At the SCAN+rVV10 level, Sr2GaAuN (space group P4/mmm) shows a V/N of 22.2 A^3/atom. At the DFT (LDA) level, ZrCu2Sn2 (space group I4/mmm) shows a computed bandgap of 0.00 eV.